Simulation summary

| formula | theory | remark | result |
|---|---|---|---|
| amorphous Co63Ni21B16 | DFT (r2SCAN) | a learned potential made the glass | mass density ρ_m 8.500 g/cm³; average CN 12.2; average bond length d_avg 2.415 Å; energy of formation ΔE_f 0.0492 eV/atom |
| amorphous Hf oxynitride with 48% N | r²SCAN+rVV10 | a learned potential made the glass | mass density ρ_m 10.15 g/cm³; Young's modulus 173 GPa; mean cation coordination number 6.01; average bond length d_avg 2.140 Å; energy of formation ΔE_f -2.73 eV/atom |
| melt-quenched amorphous Ga23Ge28Se35Te14 | r²SCAN+rVV10 | a learned potential made the glass | mass density ρ_m 4.985 g/cm³; Young's modulus 36.3 GPa; average CN 3.26; average bond length d_avg 2.531 Å; energy of formation ΔE_f -0.262 eV/atom |
| melt-quenched amorphous La0.62Si0.38OxNy (N/(N+O) = 0.46) | r²SCAN+rVV10 | a learned potential made the glass | mass density ρ_m 5.392 g/cm³; Young's modulus 88.1 GPa; mean cation coordination number 5.68; average bond length d_avg 2.326 Å; energy of formation ΔE_f -2.54 eV/atom |
| amorphous SiO2-TiO2-Al2O3-TeO2 (25.6 mol% SiO2, 13.3 mol% TiO2 and 2.6 mol% Al2O3, balance TeO2) | r²SCAN+rVV10 | a learned potential made the glass | mass density ρ_m 4.465 g/cm³; Young's modulus 54.0 GPa; mean cation coordination number 4.18; average bond length d_avg 1.858 Å; energy of formation ΔE_f -1.93 eV/atom |
| melt-quenched amorphous Ga17Sb15Se6Te62 | r²SCAN+rVV10 | a learned potential made the glass | mass density ρ_m 5.587 g/cm³; Young's modulus 22.8 GPa; average CN 2.82; average bond length d_avg 2.755 Å; energy of formation ΔE_f -0.133 eV/atom |
| amorphous Zn80In20 oxide | r²SCAN+rVV10 | a learned potential made the glass | mass density ρ_m 5.918 g/cm³; Young's modulus 94.3 GPa; mean cation coordination number 4.39; average bond length d_avg 2.024 Å; energy of formation ΔE_f -1.58 eV/atom |
| amorphous Fe50B26Co24 | DFT (r2SCAN) | a learned potential made the glass | mass density ρ_m 7.538 g/cm³; average CN 12.1; average bond length d_avg 2.421 Å; energy of formation ΔE_f -0.0222 eV/atom |
| amorphous In44Ga28Zn28 oxide | r²SCAN+rVV10 | a learned potential made the glass | mass density ρ_m 6.140 g/cm³; Young's modulus 102 GPa; mean cation coordination number 4.94; average bond length d_avg 2.051 Å; energy of formation ΔE_f -1.78 eV/atom |
| amorphous Fe64Co18B10P8 | DFT (r2SCAN) | a learned potential made the glass | mass density ρ_m 7.486 g/cm³; average CN 12.2; average bond length d_avg 2.504 Å; energy of formation ΔE_f -0.0275 eV/atom |
| melt-quenched amorphous SiOxNy (N/(N+O) = 0.83) | r²SCAN+rVV10 | a learned potential made the glass | mass density ρ_m 2.958 g/cm³; Young's modulus 230 GPa; mean cation coordination number 4.01; average bond length d_avg 1.727 Å; energy of formation ΔE_f -1.33 eV/atom |
| melt-quenched amorphous In0.67Ga0.26Hf0.07O1.535 | r²SCAN+rVV10 | a learned potential made the glass | mass density ρ_m 6.769 g/cm³; Young's modulus 114 GPa; mean cation coordination number 5.46; average bond length d_avg 2.098 Å; energy of formation ΔE_f -2.01 eV/atom |
| melt-quenched amorphous Si0.38Ca0.34Al0.28O1.52 | r²SCAN+rVV10 | a learned potential made the glass | mass density ρ_m 2.885 g/cm³; Young's modulus 90.5 GPa; mean cation coordination number 4.90; average bond length d_avg 2.014 Å; energy of formation ΔE_f -3.21 eV/atom |
| melt-quenched amorphous Hf0.68Ba0.32O1.68 | r²SCAN+rVV10 | a learned potential made the glass | mass density ρ_m 7.868 g/cm³; Young's modulus 91.6 GPa; mean cation coordination number 6.52; average bond length d_avg 2.350 Å; energy of formation ΔE_f -3.60 eV/atom |
| melt-quenched amorphous Ta0.41Hf0.33Ge0.26O2.205 | r²SCAN+rVV10 | a learned potential made the glass | mass density ρ_m 7.124 g/cm³; Young's modulus 90.7 GPa; mean cation coordination number 5.47; average bond length d_avg 1.976 Å; energy of formation ΔE_f -2.91 eV/atom |
| amorphous W74N16Hf10 | DFT (r2SCAN) | a learned potential made the glass | mass density ρ_m 16.86 g/cm³; average CN 11.3; average bond length d_avg 2.805 Å; energy of formation ΔE_f 0.0842 eV/atom |
| melt-quenched amorphous In0.59Zn0.41O1.295 | r²SCAN+rVV10 | a learned potential made the glass | mass density ρ_m 6.395 g/cm³; Young's modulus 98.8 GPa; mean cation coordination number 5.00; average bond length d_avg 2.099 Å; energy of formation ΔE_f -1.67 eV/atom |
| melt-quenched amorphous Hf0.58Al0.42OxNy (N/(N+O) = 0.31) | r²SCAN+rVV10 | a learned potential made the glass | mass density ρ_m 7.516 g/cm³; Young's modulus 165 GPa; mean cation coordination number 5.36; average bond length d_avg 2.024 Å; energy of formation ΔE_f -2.86 eV/atom |
| melt-quenched amorphous Si0.92Ti0.08OxNy (N/(N+O) = 0.39) | a learned potential | - | ρ_mass 2.669 g/cm³; atomic number density ρ_0 77.94 atoms/nm³; mean cation coordination number 4.055 |
| melt-quenched amorphous Sn0.44Zn0.29In0.27O1.575 | r²SCAN+rVV10 | a learned potential made the glass | mass density ρ_m 6.467 g/cm³; Young's modulus 115 GPa; mean cation coordination number 5.34; average bond length d_avg 2.076 Å; energy of formation ΔE_f -1.72 eV/atom |
| melt-quenched amorphous Ga28Ge8Se44Si20 | r²SCAN+rVV10 | a learned potential made the glass | mass density ρ_m 4.383 g/cm³; Young's modulus 50.6 GPa; average CN 3.38; average bond length d_avg 2.430 Å; energy of formation ΔE_f -0.325 eV/atom |
| melt-quenched amorphous Al0.34Hf0.26Ti0.26Sc0.14O1.76 | r²SCAN+rVV10 | a learned potential made the glass | mass density ρ_m 5.416 g/cm³; Young's modulus 140 GPa; mean cation coordination number 5.66; average bond length d_avg 1.986 Å; energy of formation ΔE_f -3.46 eV/atom |
| melt-quenched amorphous Si0.65Ba0.35OxNy (N/(N+O) = 0.29) | r²SCAN+rVV10 | a learned potential made the glass | mass density ρ_m 3.948 g/cm³; Young's modulus 71.8 GPa; mean cation coordination number 5.21; average bond length d_avg 2.258 Å; energy of formation ΔE_f -2.56 eV/atom |
| melt-quenched amorphous Al0.32Zn0.25P0.23B0.2O1.605 | r²SCAN+rVV10 | a learned potential made the glass | mass density ρ_m 3.110 g/cm³; Young's modulus 71.6 GPa; mean cation coordination number 4.03; average bond length d_avg 1.720 Å; energy of formation ΔE_f -2.56 eV/atom |